{"compound": "SrRuO3", "space_group": "Pnma", "system": "(010) surface, sites: 1", "method": "RPA, on RPBE's structures", "adsorption energy of CH3 in the random phase approximation [eV]": 0.20}
{"compound": "CaYNi (0 1 0)", "space_group": "Cmcm, No. 63", "system": "sites: 1", "method": "RPA, on RPBE's structures", "adsorption energy of CH3 in the random phase approximation [eV]": 0.38}
{"compound": "ZrNiAl (10-11)", "space_group": "P-62m, No. 189", "system": "sites: 1", "method": "RPA, on RPBE's structures", "adsorption energy of CH3 in the random phase approximation [eV]": -0.33}